Simulation summary

| compound | system | method | remark | work function shift upon adsorption [eV] | unsigned net spin moment of the adsorbate by Hirshfeld population analysis [μB] |
|---|---|---|---|---|---|
| trimethyl(methylcyclopentadienyl)platinum(IV) on the clean Ti(0001) surface | intact molecule, surface coverage 0.84 nm^-2 | r2SCAN+rVV10 | partly dissociated, with a bond stretched by over 18%; the slab's magnetism is unchecked; the slab's magnetism is probably much exaggerated; at best metastable, as a reacted form is lower in r2SCAN+rVV10 | -0.70 | 0.70 |